First-principles data

Formula; Space group; Theory; Result
rhombohedral Bi3PbMg5Li3; R3m; r²SCAN+rVV10; "ΔE_hull 6 meV atom⁻¹; E_coh per atom 2.49 eV/atom; theoretical density 5.22 g cm⁻³; formation energy with SOC -0.414 eV/atom"
tetragonal ZnAs2; I4122; DFT-r2SCAN; E(VB) − E(VB−1) 0.33 eV
tetragonal CrCs2Cl5; P4/mmm; DFT-HSE06; calculated direct gap E_g^dir 3.08 eV
InTiSbO6; P-31c; DFT-r2SCAN; cell volume per atom 12 Å3/atom